Simulation summary

Q: What does r2SCAN meta-GGA give for cobalt(III) sulfide in P-31c?
A: The nearest neighbours (Co–S) is 2.24 Å.

Q: What does r2SCAN meta-GGA give for Li4Ge3SiO10 in P1?
A: The nearest neighbours (Si–O) is 1.58 Å, the nearest neighbours (Ge–O) is 1.70 Å and the nearest neighbours (Li–O) is 1.91 Å.

Task: estimate the r2SCAN+rVV10 result for Tl3PaV2Se6 in C2/m.
Answer: nearest neighbours (V–Se) 2.66 Å, nearest neighbours (Pa–Se) 2.77 Å and nearest neighbours (Tl–Se) 3.22 Å

Q: What does r2SCAN meta-GGA give for TiAuAl in P63/mmc?
A: The nearest neighbours (Au–Al) is 2.54 Å and the nearest neighbours (Ti–Ti) is 2.92 Å.

Task: estimate the r2SCAN meta-GGA result for LiLu2IrO6 in P21/c.
Answer: nearest neighbours (Ir–O) 1.93 Å, nearest neighbours (Li–O) 2.04 Å and nearest neighbours (Lu–O) 2.17 Å

Q: What does r2SCAN+rVV10 give for Ba2ZnSbS5 in Cmc21?
A: The nearest neighbours (Zn–S) is 2.26 Å, the nearest neighbours (Sb–S) is 2.50 Å and the nearest neighbours (Ba–S) is 3.06 Å.

Task: estimate the r2SCAN meta-GGA result for Hf3V2Al6 in Pmmn.
Answer: nearest neighbours (V–Al) 2.58 Å, nearest neighbours (Al–Al) 2.60 Å and nearest neighbours (Hf–Al) 2.79 Å

Task: estimate the r2SCAN meta-GGA result for La3Zn3Si2 in Cmcm.
Answer: nearest neighbours (Zn–Zn) 2.41 Å, nearest neighbours (Zn–Si) 2.46 Å, nearest neighbours (La–Zn) 3.13 Å and nearest neighbours (La–Si) 3.17 Å

Q: What does r2SCAN meta-GGA give for La2CoIr in Amm2?
A: The nearest neighbours (Co–Ir) is 2.60 Å, the nearest neighbours (La–Ir) is 2.99 Å and the nearest neighbours (La–Co) is 3.01 Å.

Task: estimate the r2SCAN+rVV10 result for C16H12ClNO3 in P-1.
Answer: nearest neighbours (H–O) 0.98 Å, nearest neighbours (H–N) 1.03 Å, nearest neighbours (C–H) 1.08 Å, nearest neighbours (C–O) 1.22 Å, nearest neighbours (C–C) 1.38 Å and nearest neighbours (C–Cl) 1.73 Å

Q: What does r2SCAN+rVV10 give for CdNpI6 in P-31m?
A: The nearest neighbours (Cd–I) is 3.00 Å and the nearest neighbours (Np–I) is 3.00 Å.

Task: estimate the r2SCAN+rVV10 result for Sr3CaBr8 in R-3m.
Answer: nearest neighbours (Ca–Br) 2.93 Å and nearest neighbours (Sr–Br) 3.02 Å